Calculated properties

DFT-HSE06 predicts that F₃ITi (space group P4/nmm, No. 129) has a calculated direct band gap of 1.06 eV.

DFT-PBE gives KLiP₂Zn₂ (space group P3̄m1, No. 164) a calculated direct band gap of 1.14 eV.

DFT-HSE06 gives Br₃RbV (space group P6₃/mmc, No. 194) a calculated direct band gap of 4.11 eV.

DFT-HSE06 gives F₆K₂Ti (space group P3̄m1, No. 164) a calculated direct band gap of 7.25 eV, a ρ of 2.93 g cm⁻³ and a formation energy with respect to competing phases of 11 meV/atom. Experimentally, it has a density of 3.012 g/cm³ (trigonal).

DFT-HSE06 gives O₈Te₃ (space group C2, No. 5) a calculated direct band gap of 3.30 eV.

DFT-HSE06 predicts that AgAuIn₂Te₄ (space group P4̄2m, No. 111) has a calculated direct band gap of 1.21 eV.

DFT-HSE06 gives Ag₂BaGeS₄ (space group I4̄2m, No. 121) a calculated direct band gap of 2.17 eV.

HSEsol predicts that BaAg2SnSe4 (space group I222) has a calculated direct band gap of 1.11 eV, a ρ of 5.95 g cm⁻³ and a formation energy with respect to competing phases of -33 meV/atom. When it is measured, the density is 5.88 g/cm³ (orthorhombic, X-ray density).

DFT-HSE06 gives Lu₂O₆ZnZr (space group P4̄m2, No. 115) a calculated direct band gap of 3.91 eV, a ρ of 7.90 g cm⁻³ and a formation energy with respect to competing phases of 139 meV/atom.

r²SCAN+U+rVV10 gives Mn2Cl5 (space group Cc) a calculated direct band gap of 0.60 eV.

DFT-HSE06 gives Li11Mg2N5 (space group R3m) a calculated direct band gap of 2.85 eV.

DFT-HSE06 predicts that S₃SiTl₂ (space group P1̄, No. 2) has a calculated direct band gap of 2.74 eV. Experiment gives it a band gap of 2.6 eV.

DFT-HSE06 gives matlockite-type BiBrO a calculated direct band gap of 3.30 eV. Experiment gives BiBrO (P4/nmm) a smallest direct gap of 3.0 eV (293 K, optical absorption).

DFT-PBE gives CaCs₂Pt₂ (space group Ibam, No. 72) a calculated direct band gap of 1.39 eV.

DFT-HSE06 predicts that CaPbSr (space group F4̄3m, No. 216) has a calculated direct band gap of 1.04 eV.

DFT-HSE06 gives KN₃ (space group P2/m, No. 10) a calculated direct band gap of 5.02 eV.